We ran r2SCAN+rVV10 on S_Si substitution at the coincidence-site-lattice interface between tetragonal MoSi2(110) and a graphene bilayer (solute coverage of one atom per 0.71 nm², surface unit cells matched 4:13, relative rotation 13.9°, 2.1% and 1.8% strain on graphene) (remark: not checked against measurements; an idealized interface, with no sites tried inside the graphene) and found that its free-surface segregation energy (substitutional, bulk MoSi2 reference, solute on the MoSi2 fracture face, negative = binding) is -2.56 eV.